Calculated properties

Within DFT-HSE06, Pb₄SSe₂Te (P4/mmm, No. 123) is found to have a unit-cell edge length a of 4.404 angstrom, a cell length c of 12.42 angstrom, a density ρ of 7.902 g/cm³, an avg. NN distance rNN of 3.030 angstrom and a shortest interatomic distance of 2.947 angstrom.
Within DFT-HSE06, the (10-10) surface of LaCuGa (P-62m) (18.2 Å film) is found to have an average DOS within approximately ±0.2 eV of the Fermi level of 0.584 states/eV per atom.
Within DFT-PBEsol, TlAuI₆ (C2/m, No. 12) is found to have a mh* (harmonic average over directions) of 0.841 m_0, a G_Hill of 5.79 GPa, an E_VRH of 14.83 GPa, a Voigt-Reuss-Hill Poisson ratio ν_VRH of 0.280 and a polycrystalline longitudinal sound velocity of 1.735 km/s.
Within DFT-HSE06, O-site F in MnPbTeO₆ (P312, No. 149) (2.78% F) (remark: not the ground state) is found to have a unit-cell edge length a of 5.107 angstrom, a cell length c of 5.470 angstrom, a mean dopant-site bond length (CN = 2) of 2.163 angstrom and a ΔV_atom/V_atom of 0.918 %.
A (010) slab of La₄Bi₂AsN₂ (C2/m, No. 12) (4.2 Å film) was studied in DFT-PBEsol, where its surface energy γ equals 0.72 J m⁻².
A (110) slab of WPt₂Cu (P4/mmm, No. 123) (7.8 Å film) was studied in SOGGA, where its workfunction equals 5.03 eV.
Within DFT-HSE06, a (100) slab of SrAu₅Zn (I4̄m2, No. 119) (7.1 Å film) (remark: doubtful) is found to have an average DOS within approximately ±0.2 eV of the Fermi level of 0.201 states/eV per atom.
Within TM, a neutral Zr vacancy in Zr2NiAl8 (P4/mmm) (33-atom cell, from the pure elements) (remark: doubtful: it includes the strain energy of another functional's geometry) is found to have an E_f of 2.33 eV.
Within DFT-HSE06, Mg₂Cd₂S₃Se (Cm, No. 8) is found to have a heat of formation of -1.16 eV per atom.
The (010) surface of PtCu2Al (C2/m) (8.3 Å film) was studied in DFT-HSE06 (remark: doubtful: it includes the strain energy of another functional's geometry), where its surface energy γ equals 1.83 J m⁻².
Tl-site Ga in K₂TlInO₄ (P2/m, No. 10) (1 in 6) was studied in r2SCAN+D3(BJ)-ATM, where its substitution energy E_sub equals -2.55 eV.
Within HSE12s, a (101̄0) slab of PtCu₂ (P3̄m1, No. 164) (6.9 Å film) is found to have an average DOS within approximately ±0.2 eV of the Fermi level of 0.333 states/eV per atom.